We ran r²SCAN+rVV10 on Ba6GeO2 in #12 and found that its density is 4.52 g/cm³, its energy above competing phases is 73 meV/atom, its cohesive energy is 3.99 eV/atom and its states at Fermi level is 0.23 per eV per atom.